r²SCAN+rVV10 and r²SCAN predicts that PdTeO₃ (P2₁/m) has a mean longitudinal polar phonon of 46 meV.
r2SCAN meta-GGA gives InB3O6 (C2) a mean longitudinal polar phonon of 74 meV.
r2SCAN meta-GGA predicts that lithium hexahydridoplatinate(IV) (Fm3̄m) has a mean longitudinal polar phonon of 45 meV.
r²SCAN+rVV10 and r²SCAN predicts that chalcopyrite lithium aluminum telluride has a mean longitudinal polar phonon of 40 meV.
r2SCAN meta-GGA predicts that Y6ZnGe2S14 (P3) has a mean longitudinal polar phonon of 35 meV.
r2SCAN meta-GGA gives Lu₂O₂(O₂) (C2/m) a mean longitudinal polar phonon of 64 meV.
r2SCAN meta-GGA gives TbTaO4 (P2/c) a mean longitudinal polar phonon of 71 meV.
r²SCAN+rVV10 and r²SCAN predicts that Ga₃AlSe₄ (P6₃mc) has a mean longitudinal polar phonon of 33 meV.
r2SCAN meta-GGA predicts that NaCdSbS₃ (C2/c) has a mean longitudinal polar phonon of 28 meV.
r2SCAN meta-GGA predicts that rhombohedral perovskite potassium niobate has a mean longitudinal polar phonon of 88 meV.
r2SCAN meta-GGA gives tetragonal scheelite bismuth vanadate (I4₁/a) a mean longitudinal polar phonon of 51 meV.
r²SCAN+rVV10 and r²SCAN gives Mg₃Si₄O₁₀(O₂) (Cc) a mean longitudinal polar phonon of 70 meV.
r2SCAN meta-GGA gives KNaReH₉ (Pnma) a mean longitudinal polar phonon of 31 meV.
r²SCAN+rVV10 and r²SCAN predicts that InGeTe₃ (R3̄) has a mean longitudinal polar phonon of 16 meV.
r2SCAN meta-GGA predicts that Sr₂Pd₃O₈ (R3̄m) has a mean longitudinal polar phonon of 56 meV.
r2SCAN meta-GGA gives AgCu₂PS₄ (Pmn2₁) a mean longitudinal polar phonon of 33 meV.